Computed values

Calculations on the (101) facet of HfGeTe$_{3}$ (Pnma) with r²SCAN+rVV10 yield an E$_{surf}$ of 0.2 J/m2. With HSE06, we obtain for Sr$_{3}$Al$_{2}$O$_{6}$ (tristrontium aluminate) (P2$_{1}$) an electronic dielectric constant of 2.83, a min ω$_{opt}$(Γ) of 46 1/cm and a top of the phonon spectrum at Γ with the LO–TO correction applied of 889 1/cm. With r2SCAN, we obtain for intermetallic Ag$_{6}$ZnSn (Pmm2) a ρ(300 K) of 10 micro-ohm cm. With r2SCAN, we obtain for the (110) surface of Ag2ZnGeSe2S2 (Pmn21) an E$_{surf}$ of 0.2 J/m2.